DFT results

Calculations on the neutral Au self-interstitial (Au_i) in Y2Pt3AuAl4 in P-4m2 (30 atoms per supercell) with DFT-PBEsol yield a density of states within about 0.4 eV of the Fermi level of 0.505 states/eV per atom.

Calculations on a neutral Cu vacancy in ZrCu4Zn in F-43m (24-atom cell) with r2SCAN-L yield a density of states within about 0.4 eV of the Fermi level of 0.413 states/eV per atom.

Calculations on Sn on the Nb site (SnNb) in NbRh3 in Pm-3m (25% Sn-doped) with SOGGA11 yield a density of states within about 0.4 eV of the Fermi level of 0.738 states/eV per atom.

With HSE06+D3(BJ), we obtain for Cl on the S site (ClS) (site 2 of 6) in NbW3S6Te2 in P3m1 (1 of 18 replaced) a density of states within about 0.4 eV of the Fermi level of 0.129 states/eV per atom.

With DFT-PBEsol, we obtain for TiCuAgF8 in P3m1 a density of states within about 0.4 eV of the Fermi level of 0.583 states/eV per atom, a spin polarisation near the Fermi level of -15.14 % and a largest spin moment on one atom of 0.189 μB.

With DFT-r2SCAN, we obtain for a neutral vanadium-on-Cr antisite (site 1 of 2) in Cr2MoVO6 in R3 (40 atoms per supercell) a density of states within about 0.4 eV of the Fermi level of 0.344 states/eV per atom, a spin polarisation near the Fermi level of -50.67 %, a net spin moment of the cell of 4.52 μB and a largest spin moment on one atom of 2.474 μB.

With r2SCAN+SOC, we obtain for Ga on the Ge site (GaGe) in La2Cu2GeSn in P-6m2 (1 of 4 replaced) a density of states within about 0.4 eV of the Fermi level of 0.442 states/eV per atom.

With TPSS, we obtain for Sc on the Co site (ScCo) in CsCl-type CoFe (12.5% Sc-doped) a density of states within about 0.4 eV of the Fermi level of 0.705 states/eV per atom, a spin polarisation near the Fermi level of -52.96 %, a net spin moment of the cell of 32.6 μB and a largest spin moment on one atom of 2.628 μB.

Calculations on Hf4S5Se2Te in Cm with r2SCAN+D3(BJ) (remark: doubtful: the average over energy may be far from the value at the Fermi level itself, and can even change the other way) yield a density of states within about 0.4 eV of the Fermi level of 0.108 states/eV per atom.

With DFT (LDA), we obtain for a neutral Pd vacancy in PdTe4 in P-1 (30-atom cell) a density of states within about 0.4 eV of the Fermi level of 0.545 states/eV per atom.

With MVS, we obtain for a neutral Pd vacancy defect (VPd) in Ba2PtPdGa6 in R-3m (40 atoms per supercell) a density of states within about 0.4 eV of the Fermi level of 0.277 states/eV per atom.

Calculations on delafossite PdCoO2 in R-3m with rMS-RPBEl yield a density of states within about 0.4 eV of the Fermi level of 0.178 states/eV per atom.

With DFT-HSE06, we obtain for a neutral C vacancy (next to 6 W) in TaWC in P-3m1 (48-atom cell) a density of states within about 0.4 eV of the Fermi level of 0.277 states/eV per atom.

With r2SCAN+rVV10, we obtain for Fe on the Mn site (FeMn) in CrMnPd6 in P4/mmm (1 of 4 replaced) a density of states within about 0.4 eV of the Fermi level of 1.042 states/eV per atom, a spin polarisation near the Fermi level of 19.72 %, a net spin moment of the cell of 32.02 μB and a largest spin moment on one atom of 4.277 μB.

Calculations on the neutral Ir self-interstitial (Ir_i) in Rh3IrGe4 in Pm (32 atoms per supercell) with DFT-PBEsol yield a density of states within about 0.4 eV of the Fermi level of 0.403 states/eV per atom.

Calculations on Sb on the Si site (SbSi) in WTi2C2Si in P6_3/mmc (1 of 8 replaced) with OFR2 yield a density of states within about 0.4 eV of the Fermi level of 0.472 states/eV per atom.